DFT results

Al6F19 [P1]
functional: r2SCAN
net magnetization: 0.00 μ_B/atom

tetragonal In3NiCu4Te8 [P-4]
functional: r2SCAN
net magnetization: 0.00 μ_B/atom

AgTiTaO5 [C2/m]
functional: r2SCAN
net magnetization: 0.00 μ_B/atom

TiGe2O6 [Cc]
functional: r2SCAN
net magnetization: 0.00 μ_B/atom

Pt3B [Cm]
functional: r2SCAN
net magnetization: 0.00 μ_B/atom

hexagonal AlIn3Hf4C2 [P-6m2]
functional: r2SCAN+rVV10
net magnetization: 0.00 μ_B/atom

orthorhombic NiHfP [Pnma]
functional: r2SCAN
net magnetization: 0.00 μ_B/atom

triclinic Fe6LaCaBa4O16 [P1]
functional: r2SCAN+U
remark: the magnetic order is undecided
net magnetization: 0.00 μ_B/atom